First-principles data

SmTl (Pm-3m) was studied in r²SCAN, where its per-axis rms displacement of Sm atoms from equilibrium at 0 K equals 0.040 Å and its per-axis rms displacement of Tl atoms from equilibrium at 0 K equals 0.040 Å.

SmNiIn (P-62m) was studied in r²SCAN, where its per-axis rms displacement of Sm atoms from equilibrium at 0 K equals 0.037 Å, its per-axis rms displacement of Ni atoms from equilibrium at 0 K equals 0.049 Å and its per-axis rms displacement of In atoms from equilibrium at 0 K equals 0.039 Å.

YOF (P21/c) was studied in r²SCAN, where its per-axis rms displacement of Y atoms from equilibrium at 0 K equals 0.034 Å, its per-axis rms displacement of O atoms from equilibrium at 0 K equals 0.053 Å and its per-axis rms displacement of F atoms from equilibrium at 0 K equals 0.066 Å.

TaMoN (P4/nmm) was studied in r²SCAN, where its per-axis rms displacement of Ta atoms from equilibrium at 0 K equals 0.026 Å, its per-axis rms displacement of Mo atoms from equilibrium at 0 K equals 0.029 Å and its per-axis rms displacement of N atoms from equilibrium at 0 K equals 0.049 Å.